formula & space group & system & theory & remark & result \\
\hline
Mg3Rh4V & P4/mmm, #123 & - & MS1 & - & calculated electronic band gap 0.00 eV \\
ordered GaGeTe0.25S0.75 & Pm, #6 & - & rVV10 & - & atomic volume 25.0 Å^3/atom \\
ordered Rb0.5K0.5SbS2 & C2, #5 & ε_biax = +1.6% in the (001) plane & DFT (PBEsol) & - & atomic volume 31.2 Å^3/atom \\
Ba2NiAgAs2 & P-6m2 & - & DFT (PBEsol) & doubtful & ρ_ab (phonon-limited, 300 K) 23.56 μΩ cm; ρ_ph(300 K) along c 4312 μΩ cm; EPC constant λ 0.466; electronic mean free path at T = 300 K 10.75 nm \\
CoFe2Ir6Zr3 & C2/m, #12 & - & vdW-DF-cx & doubtful: it includes the strain energy of another functional's geometry & formation energy referenced to the P4/mmm phases of ZrIr2Co and ZrIr2Fe -2.354 meV atom⁻¹ \\
GeP2Pb & I-42d, #122 & - & DFT (PBEsol) & - & lowest zone-center optical phonon frequency (negative if imaginary) 45.93 1/cm \\
BaLiSb2Tl & I-4m2, #119 & - & DFT (r2SCAN) & - & atomic volume 31.1 Å^3/atom \\
CdHg5Se2Te4 & Cm, #8 & - & vdW-DF3-opt2 & doubtful: it includes the strain energy of another functional's geometry & ΔH_f -0.17 eV/atom \\